Computed values

formula  symmetry  case  functional  remark  E$_f$ [eV atom⁻¹]
Au$_2$MgF$_8$  C2/m  -  r2SCAN+rVV10  -  -1.91
Cu$_2$SiTe$_3$  Fdd2  -  PBEsol  -  -0.04
ReRb$_2$Br$_6$  Fm$\bar{3}$m  -  PET-OMat-S (machine-learned potential)  not the ground state  -1.16
GaAl$_3$PSb$_3$  Pm  -  PET-OMat-S (machine-learned potential)  -  -0.18
RhIr$_9$Nb$_2$  P4/mmm  -  PET-OMat-S (machine-learned potential)  -  -0.37
Mo2SSeTe2  #8  atomically thin sheet, 1-layer-thick film  PET-MAD-S 1.6+D3(BJ) (machine-learned potential)  -  -0.51
InPt$_2$Y  P2$_1$/m  -  PET-MAD-S 1.6 (machine-learned potential)  -  -1.03
CuCo$_3$  Pmmn  -  PBEsol  -  0.11